First-principles data

Formula & Space group & Theory & Result \\
\hline
potassium uranium zirconium sulfide (K₂UZrS₆) & P2₁/c & r2SCAN+rVV10 & average net Bader charge per K atom 0.84 e; average net Bader charge per U atom 2.20 e; average net Bader charge per Zr atom 2.20 e; average net Bader charge per S atom -1.01 e \\
Ag(OH)F & P2₁2₁2₁ & r2SCAN & ⟨V_Bader⟩(Ag) 15.5 Å3; ⟨V_Bader⟩(O) 13.2 Å3; ⟨V_Bader⟩(H) 1.4 Å3; ⟨V_Bader⟩(F) 13.5 Å3 \\
nickel zirconium bromide (NiZrBr₆) & P-31m & HSE06 & calculated electronic band gap 3.4 eV \\
TlNBr & P2₁/c & r2SCAN+rVV10 & EFG tensor eigenvalue Vzz for Br -1.21 ×10²¹ V/m²; electric field gradient asymmetry η at the bromine nucleus 0.91; size of the Br NMR quadrupolar coupling CQ 9.05 MHz; highest zero-field quadrupole resonance frequency of the Br nuclei 5.12 MHz \\
rubidium chromium tin selenide (RbCrSnSe₄) & Pm & HSE06 & calculated electronic band gap 1.1 eV \\
nickel(II) phosphate & P-1 & r2SCAN+U & EFG tensor eigenvalue Vzz for P -1.80 ×10²¹ V/m²; electric field gradient asymmetry η at the phosphorus nucleus 0.25 \\
Y₃CoAl₃ intermetallic & C2/m & r2SCAN & ⟨V_Bader⟩(Y) 18.1 Å3; ⟨V_Bader⟩(Co) 26.3 Å3; ⟨V_Bader⟩(Al) 24.9 Å3 \\
Hf2MnGe2 & C2/m & r2SCAN & maximum spin moment within an atomic sphere 3.00 μB \\